DFT results

formula; symmetry; theory; calculated minimum direct band gap [eV]
PbSrK₂Ge₂O₇; P3, No. 143; DFT-LDA; 3.444